Formula & Symmetry & Method & Result \\
\hline
C$_{6}$H$_{10}$S$_{2}$ & P2$_{1}$/c & r²SCAN+rVV10 & electron effective mass along a 0.28 m_e \\
Cs4Ca3Cl10 & I4/mmm & r²SCAN+rVV10 & effective mass of conduction electrons within the a–b plane 0.46 m_e; electron mass parallel to the c-axis 1.2 m_e \\